Calculated properties

Task: estimate the DFT (r2SCAN) result for hexagonal ZnTi3N [P6_3/mmc, No. 194].
Answer: volume 13.6 Å³ per atom

Q: What does r²SCAN+D3(BJ) give for Bi2IBr5 [P1]?
A: The density is 5.281 g/cm³, the mean distance to the nearest neighbour is 2.891 Å, the lattice constant a is 7.186 Å, the lattice constant b is 7.241 Å, the lattice constant c is 7.733 Å and the mean distance from Br to its 2 nearest neighbours is 2.885 Å.